Simulation summary

At the r²SCAN+rVV10 level, Co3HfB2 (P6/mmm, No. 191) shows a bulk elastic modulus of 278 GPa.
At the r2SCAN level, Co2Hf3Si3 (Cmcm, No. 63) shows a bulk elastic modulus of 178 GPa.